First-principles data

| formula | space group | system | method | remark | result |
|---|---|---|---|---|---|
| Hg substituting for Al at the Σ7 (321)[-111] symmetric tilt grain boundary in fcc Al | - | boundary decorated with one Hg atom per 0.30 nm², elongated along its normal at 0 K with the cross-section held fixed, bicrystal cell of 52 sites, smallest width 4.9 Å, interboundary distance 14 Å | r2SCAN meta-GGA | a rearranged structure's, as its atoms slid first | mean lateral stress (at the highest normal stress, tension positive) 4.7 GPa; shear stress on the boundary plane (at the highest normal stress) 0.0 GPa |
| C | Fd-3m | Cr on C's site, neutral, 2 unpaired electrons, 1e20 defects/cm³ | HSE06 (partly with r2SCAN force constants) + T-matrix and Boltzmann transport | the same calculation in r2SCAN missed its lab check; leaves out scattering by the defect's spin or reorientation; from a small supercell, whose images affect the defect strongly | mean phonon-defect scattering rate from the force-constant change alone (4 THz) 0.47 ns⁻¹; mean phonon-defect scattering rate from the force-constant change alone (6 THz) 2.8 ns⁻¹; mean phonon-defect scattering rate from the force-constant change alone (8 THz) 12 ns⁻¹; mean phonon-defect scattering rate from the force-constant change alone (12 THz) 340 ns⁻¹; mean phonon-defect scattering rate from the force-constant change alone (16 THz) 160 ns⁻¹; mean phonon-defect scattering rate from the force-constant change alone (24 THz) 110 ns⁻¹ |
| Heusler LuPd$_{2}$In | - | r²SCAN geometry | r2SCAN+SOC | - | product ρλ of resistivity and mean free path (constant mean free path) 10.2 ×10⁻¹⁶ Ω m² |
| rutile TiO$_{2}$ supercell (12 formula units) containing 1 oxygen vacancy and 2 B substituting for Ti | - | energetically most favorable arrangement found, stress-free (P1), referred to the ideal rutile cell with a ≤ b | DFT (PBEsol) | not checked against measurements; the rutile cell is partly reconstructed; the rutile cell can't hold a distortion that may lower it; undoped rutile TiO2 comes out much too soft; includes local shifts around the defects | mean polar displacement of Ti along a 0.058 Å; mean polar displacement of Ti along b 0.037 Å; mean polar displacement of Ti along c 0.040 Å |
| pyrrolidine adsorbed on hydroxylated α-Al2O3(0001), with 15.3 bridging OH per nm² | - | undissociated, 0.73 molecules/nm² | HSE06-D3//r2SCAN+rVV10 | not checked against measurements | adsorption energy (negative if bound) -0.75 eV |
| the reaction cyclo[CH(SiI3)CHCHCHCH]* → (Cp)* + SiI3* on Si-terminated C54-TiSi2(111) | - | - | RPBE//rev-vdW-DF2 | a lower path, on which other bonds change too, may exist; the reactant is unbound in this method, so this means little | activation barrier from the adsorbed reactant 0.86 eV |
| α-cristobalite SiO$_{2}$(101) surface with 4.9 single silanol groups per nm² | - | C atom (in C9H17HfN2O3; bonded to 3 H and N; one of 3 alike) of the adsorbed product of the step O-Hf(C5H5)(NMe2)2* + O3 → O-Hf(C5H5)(NMe2)(NMeCH2-OOOH)* (earlier: HfCp(NMe2)3 binds at O-H and loses NMe2 as HNMe2), at a coverage of 0.61/nm² | r2SCAN+rVV10 | the product may have lower forms | shortest bond length C-H 1.09 Å; longest bond length C-H 1.10 Å; bond length C-N 1.46 Å; height above the adsorbate-free surface's top heavy atom 3.1 Å |
| Sc adatom on Al-terminated L12 Al3Sc(210) | - | unreconstructed surface, lowest-energy termination | DFT (PBEsol) | the same calculation in r2SCAN missed its lab check on pure metals' adatoms; uses lower magnetic states in which it wasn't relaxed; this ideal face wouldn't be stable in equilibrium | migration barrier (along [001]) 0.81 eV |
| electron-impact ion-pair formation from gas-phase GaF$_{2}$Br giving GaF$_{2}$⁺ and Br⁻ | - | - | CCSD(T)//ωB97X-D3(BJ) | not checked against measurements | thermochemical threshold energy at 0 K 9.57 eV |
| clean TiN(100) | - | reaction TiCl4 → TiCl3* + Cl* at a full inhibitor layer of acetic acid (bound by AcOH → C2H3O2* + ½ H2; 5.6 per nm²), less one molecule per cell,, 1.78 nm² supercell | optB88-vdW//r2SCAN+rVV10 | not checked against measurements | reaction energy (from the separated reactants to the adsorbed products) -1.28 eV |
| an O vacancy near the interface of amorphous HfO2 on amorphous InGaZn4O7 | - | 4.0 Å into the amorphous InGaZn4O7 from interface 1, at a site bonded to 1 In + 3 Zn | HISS | one site in one model; shallow levels aren't counted; a nearby site is lower; a lower state of another sort isn't counted; a lower structure may be missing | stable charge with the Fermi level at the VBM of amorphous InGaZn4O7 2 e; stable charge with the Fermi level at the CBM of amorphous InGaZn4O7 0.00 e |
| bare Mo(110) | - | HfCl4 adsorbed on a full inhibitor layer of butanal (bound by butanal → C4H7O* + ½ H2; 5.9 per nm²), 1.54 nm² cell, gas at 10 Pa | transition-state theory on rev-vdW-DF2//r2SCAN+rVV10 | not checked against measurements; with estimated vibrations | log10 of the equilibrium fractional coverage by the intact molecule, ignoring reactions (250 °C) -9.4 |
| 4.5×10²⁰ cm⁻³ N-doped SiC (polytype 3C, F-43m, C-site dopant fraction 0.926%) | - | periodic dopants in the neutral charge state, lattice vectors of the r2SCAN-relaxed undoped host, spin-orbit effects omitted | r2SCAN meta-GGA | not checked against measurements | Fermi level above the conduction band edge (undoped host with as many electrons in jellium) 0.305 eV |
| otherwise clean Si$_{0.5}$Ge$_{0.5}$(001)-2×1 with its in-plane lattice constant fixed to that of Si (strain −2.0%) | - | reaction SiH2* → SiH* + H* (decomposition of an adsorbed fragment; the group's H moves to a surface Si atom that is two bonds from its site) bridging the two atoms of one dimer (Si and Si), 2.36 nm² surface cell | r2SCAN+rVV10 | this method missed its lab check on barriers; one random arrangement of the alloy | activation barrier 1.14 eV; reverse barrier 1.02 eV |
| surface reaction HCOOH(ads) + F(ads) → HCOO(ads) + HF(ads) on W(110) | - | - | optB88-vdW//rev-vdW-DF2 | the same calculation in rev-vdW-DF2 missed its lab check; the top lies below the separated reactants or products | activation barrier from the separately adsorbed reactants 0.36 eV |
| W in place of one Ru atom in the top plane of the Ru(10-10) surface | - | - | rev-vdW-DF2 | this method missed its lab check on pure metals | substitution energy (W taken from solid W, Ru returned to solid Ru) -0.13 eV; segregation energy (from the like site 4.6 Å deep, negative if this site is favored) 0.12 eV |
| isolated neutral Ni–Rb atom pair | - | lowest state found, impact parameter b = 0, vs. E$_{cm}$ | scalar-relativistic LDA | not checked against measurements | distance of closest approach (at 1000 eV) 0.586 Å; distance of closest approach (at 3000 eV) 0.4077 Å |
| Ir | Fm-3m | interstitial H, most stable site, H taken from H2 gas | PBEsol on rescaled r2SCAN geometries | - | solution energy (without zero-point energy) 0.85 eV; solution energy (with zero-point energy from r2SCAN) 0.81 eV |
| F-passivated 2×1 Si(100) surface with each dimer atom capped by a single F | - | recoil ejection of SiF from the surface, one run with SiF recoiling as a unit at an initial 8.553 eV along the outward normal, bound to the surface by 3 Si–Si bonds, its Si starting 1.51 Å below the uppermost atom, 1.18 nm² supercell at 0 K | r2SCAN molecular dynamics | - | kinetic energy of the SiF along the normal (at 8.97 fs) 7.55 eV; kinetic energy of the SiF along the normal (at 18.77 fs) 5.41 eV; kinetic energy of the SiF along the normal (at 30.52 fs) 3.48 eV; kinetic energy of the SiF along the normal (at 45.05 fs) 2.64 eV; kinetic energy of the SiF along the normal (at 60.59 fs) 2.14 eV; kinetic energy of the SiF along the normal (at 80 fs) 1.59 eV |
| AlCl3I adsorbed on the Al-terminated θ-CuAl2(001) surface | - | - | r2SCAN+rVV10//rev-vdW-DF2 | the same calculation in rev-vdW-DF2 missed its lab check; some starts fell apart, so it may be short-lived | formation energy (against Al(s), HCl(g), HI(g) and H2(g)) -6.59 eV |
| β-Si$_{3}$N$_{4}$ | P6$_{3}$/m, hexagonal | phosphorus substitutional on nitrogen, net charge 0, C1 with pseudo-Cs symmetry | r2SCAN meta-GGA | - | mean distance from P to 3 Si neighbours (for the defect's P) 2.097 Å; net spin moment 0 μB |
| wurtzite AlN with Sc on 50% of the cation sites | - | stress-free, one quasi-random Al24Sc24N48 cell | r2SCAN+rVV10 | - | volume per cation site 23.89 Å³; c/a ratio 1.423; mean internal parameter u 0.4208 |
| anatase TiO2 with 1 Y for Ti and 1 V for Ti in 8 formula units | - | lowest arrangement found, stress-free, space group Cm, the ideal anatase cell's axes a ≤ b | PBEsol on r2SCAN+rVV10 geometries | not checked against measurements; functionals give different space groups | mean Born effective charge of V along a 4.16 e; mean Born effective charge of V along b 6.12 e; mean Born effective charge of V along c 4.77 e; mean Born effective charge of O along a -3.18 e; mean Born effective charge of O along b -3.02 e; mean Born effective charge of O along c -2.48 e |
| an SnS-type monolayer of SnS | - | at -1% biaxial strain, uniform polarization reversal at fixed lattice | DFT (PBEsol) | not checked against measurements | switching barrier 0.21 meV per 4-atom cell |